According to RPBE//rev-vdW-DF2, MoO₂Br₂* dissociation to MoO₂Br* + Br* on O/Mo(110) with 6.2 O atoms/nm² (slab cell with a surface area of 1.12 nm²) (remark: the layer rearranges into a higher form than its reference, and a lower one may exist; it may split as it lands) has an activation barrier from the adsorbed reactant of 0.35 eV. At the RPBE//rev-vdW-DF2 level, the surface reaction CH₃C(CH₂)OH_ads → CH₃C(CH)OH_ads + H_ads on single-crystal Ru(101̄1) shows an activation barrier from the adsorbed reactant of 0.36 eV and an energy of the transition state relative to the gas-phase reactant of -0.14 eV. According to optB88-vdW//rev-vdW-DF2, the reaction HMe-amd* → Me-amd* + H* on Rh(111) (HMe-amd: N,N'-dimethylacetamidine, Me-amd: N,N'-dimethylacetamidinate) (remark: the same calculation in rev-vdW-DF2 missed its lab check) has an activation barrier from the adsorbed reactant of 0.71 eV and an energy of the transition state relative to the gas-phase reactant of -1.32 eV. At the optB88-vdW//rev-vdW-DF2 level, the surface reaction CCHCH(C)O_ads → CCHO_ads + CHC_ads over Ir(211) (remark: the same calculation in rev-vdW-DF2 missed its lab check) shows an activation barrier from the adsorbed reactant of 0.64 eV.